DD-r2SCAN + one-dimensional multiphonon theory with HSE06 coupling gives B_C-Mg_Si in 4H-silicon carbide (quasi-cubic (k) C and Si sites, total magnetic moment 0 μ_B for q = -1 and 1 μ_B for q = -2, metastable configuration for q = -1) (remark: other routes probably dominate; such values missed their lab check badly, and real capture can be far faster) a direct multiphonon capture cross-section at 300 K (electron capture at charge -1) of 7e-22 cm².

HSE06 + one-dimensional multiphonon theory gives the point defect Pd_Zr in monoclinic zirconia (total spin moment of 0 μB in the 0 charge state and 1 μB in the -1 charge state) (remark: the host also self-traps holes; other routes probably dominate; such values missed their lab check badly, and real capture can be far faster) a direct multiphonon capture cross-section at 300 K (hole capture at charge -1) of 5.4e-19 cm², a direct multiphonon capture cross-section at 150 K (hole capture at charge -1) of 4e-19 cm², a direct multiphonon capture cross-section at 450 K (hole capture at charge -1) of 1.1e-18 cm², a direct multiphonon capture coefficient at 300 K (hole capture at charge -1) of 3.5e-12 cm³/s and an activation energy of the capture cross-section near 300 K (hole capture at charge -1) of 0.03 eV.